Compound	System	Functional	Remark	Stable defect charge state q from VBM to CBM of Si [e]
Si dangling bond (backed by two O and one Si) with added CH3 near the interface of SiO2 on Si(110)	1.4 Å into the amorphous SiO2 from interface 1	HSE06	one site in one model; shallow levels aren't counted; a lower structure may be missing	0.00
P on Si's site near the interface of HfO2/SiO2 on Si(001)	3.1 Å into the Si from interface 1, the upper (001) face of Si against SiO2	r2SCAN	one site in one model; shallow levels aren't counted	1
an O vacancy with added 2 H near the interface of Si4O5N2 on Si(001)	0.6 Å into the Si from interface 2	TASK	one site in one model; shallow levels aren't counted; a nearby site is lower; a lower state of another sort isn't counted	0.00
interstitial O near the interface of ZrO2/SiO2 on Si(001)	1.5 Å into the amorphous SiO2 from interface 3, the second interface of SiO2 with ZrO2, bonded to 1 O + 1 Si at charge 0, bonded to 2 Si at charge -2	HSE06	one site in one model; shallow levels aren't counted	-2